Task: estimate the r2SCAN result for PdGa2 in Fm-3m.
Answer: net moment 0.00 μB/atom